At the r2SCAN level, Lu3ScV4Ge4 in P4mm shows a volume of 19 A^3/atom.

At the r2SCAN+rVV10 level, α-O₅TiY₂ shows a ΔHf of -3.8 eV/atom.